Simulation summary

1. IrMoO4, 2D form: GGA-PBE electron work function 6.47 eV